According to HSE03, neutral antisite Te on the I sublattice (TeI) in a sheet of CoTeI (supercell of 36 atoms) (remark: doubtful: this k-mesh is coarse for a metal) has a work function of 5.73 eV. At the DFT-r2SCAN level, Pt-site Pb (PbPt) (11-fold site) in Pt2Ge [P31m, trigonal] (1-in-18 replacement) shows a density of states within about 0.4 eV of the Fermi level of 0.224 states/eV per atom. According to DFT-PBEsol, AmAs [Fm-3m, cubic] has a density of states within about 0.4 eV of the Fermi level of 2.264 states/eV per atom, a spin polarisation near the Fermi level of 93.32 %, a shear modulus (Hill average) of 44.06 GPa, a Young's modulus (Hill average) of 110.3 GPa, an elastic constant C11 of 197.8 GPa and an elastic constant C12 of 12.19 GPa. According to HISS, Sn substituting for Ge in Sc4Ge3 [I-43d] (16.7% Sn) has a density of states within about 0.4 eV of the Fermi level of 0.356 states/eV per atom.